{"formula": "CrVP2O8F2", "sg": "P-1, triclinic", "case": "at 300 K", "xc": "r2SCAN+U", "a-axis lattice thermal conductivity of a single 100 nm grain [W m-1 K-1]": 7.5, "lattice thermal conductivity along the b axis within a single 100 nm grain [W m-1 K-1]": 5.3, "single-grain lattice thermal conductivity κ_l (c axis, 100 nm grain) [W m-1 K-1]": 7.7}
{"formula": "Ca7H12Cl2", "sg": "P-6, hexagonal", "case": "at 600 K", "xc": "DFT-r2SCAN", "a-axis lattice thermal conductivity of a single 100 nm grain [W m-1 K-1]": 2.4, "lattice thermal conductivity along the b axis within a single 100 nm grain [W m-1 K-1]": 2.4, "single-grain lattice thermal conductivity κ_l (c axis, 100 nm grain) [W m-1 K-1]": 3.6}
{"formula": "TiMgTeO6", "sg": "P-31c, trigonal", "case": "at 600 K", "xc": "DFT-r2SCAN", "a-axis lattice thermal conductivity of a single 100 nm grain [W m-1 K-1]": 3.3, "lattice thermal conductivity along the b axis within a single 100 nm grain [W m-1 K-1]": 3.3, "single-grain lattice thermal conductivity κ_l (c axis, 100 nm grain) [W m-1 K-1]": 2.2}
{"formula": "Gd5La3O12", "sg": "I2_12_12_1, orthorhombic", "case": "at 600 K", "xc": "DFT-r2SCAN", "a-axis lattice thermal conductivity of a single 100 nm grain [W m-1 K-1]": 2.5, "lattice thermal conductivity along the b axis within a single 100 nm grain [W m-1 K-1]": 2.4, "single-grain lattice thermal conductivity κ_l (c axis, 100 nm grain) [W m-1 K-1]": 2.5}